tetragonal bismuth iron scandium oxide Bi<sub>2</sub>FeScO<sub>6</sub> (space group P4/mmm) by DFT (PBEsol) => spin polarization ratio near the Fermi energy -81.68 %
Ga5N3As2 (space group R3m) by r2SCAN meta-GGA => atomic volume 15.5 Å³/atom
monoclinic Ba<sub>5</sub>BiPO<sub>2</sub> (space group Cm) by r2SCAN meta-GGA => atomic volume 32.6 Å³/atom
cubic Kr (space group Fm-3m) by PBEsol+D3(BJ)+SOC (remark: doubtful) => harmonic mean of the directional hole effective masses 2.573 m0
hexagonal Ti<sub>3</sub>MoCo<sub>3</sub>Al intermetallic (space group P-6m2) by PET-OMat-S (machine-learned potential) (remark: without LO-TO splitting) => highest-frequency Γ mode without LO–TO splitting 339 cm-1
BeO (space group P42/mnm), -1% uniaxial strain along [100] by DFT (PBEsol) => m<sub>e</sub>* 0.58 m0
WTiS2Se2 (space group P-6m2), +2.4% biaxial strain in the (0001) plane, other dimensions held by rev-vdW-DF2 (remark: doubtful: the average over energy may be far from the value at the Fermi level itself, and can even change the other way) => N(E) within ~0.2 eV of E<sub>F</sub> 0.525 states/eV per atom
tetragonal nickel aluminum silicide Ni<sub>12</sub>AlSi<sub>3</sub> (space group P4/mmm), [001] axis strained uniaxially by +4.5% by PET-OMat-S (machine-learned potential) => atomic volume 11.0 Å³/atom